{"compound": "wurtzite AlN", "space_group": "P63mc", "system": "Hf on Al's site next to interstitial N, charge +1, spin 1/2, about C1 symmetry, nucleus: Al with 4 N at 1.80 to 1.86 Å, 1.8 Å from the atom with the most spin", "method": "HSE", "quadrupole coupling constant C_Q(²⁷Al) [MHz]": 5.93, "asymmetry of the EFG tensor": 0.32, "spin density integrated over the atom's Voronoi cell [electrons]": 0.008, "PAW-sphere s spin population of the atom [electrons]": -0.001, "p contribution to the site's PAW-sphere spin magnetisation [electrons]": -0.002, "N_d↑ − N_d↓ in the atom's PAW sphere [electrons]": 0.005}
{"compound": "sapphire (Al2O3)", "system": "point defect Mo_Al, charge +2, spin 1/2, about C1 symmetry, nucleus: Al with 6 O at 1.83 to 2.00 Å, 3.58 Å from the atom with the most spin", "method": "DD-PBE0 on HSE06 geometries", "quadrupole coupling constant C_Q(²⁷Al) [MHz]": 3.26, "spin density integrated over the atom's Voronoi cell [electrons]": 0.005}
{"compound": "hexagonal La2O3", "space_group": "P-3m1", "system": "Al on La's site next to Ge on La's site, charge 0, spin 1/2, about C1 symmetry, nucleus: Al with 4 O at 1.77 to 1.86 Å, part of the defect, 3.21 Å from the atom with the most spin", "method": "HSE", "remark": "this charge is never the stable one", "quadrupole coupling constant C_Q(²⁷Al) [MHz]": 11.1, "asymmetry of the EFG tensor": 0.42, "spin density integrated over the atom's Voronoi cell [electrons]": 0.005, "PAW-sphere s spin population of the atom [electrons]": 0.001, "p contribution to the site's PAW-sphere spin magnetisation [electrons]": 0.003, "N_d↑ − N_d↓ in the atom's PAW sphere [electrons]": 0.001}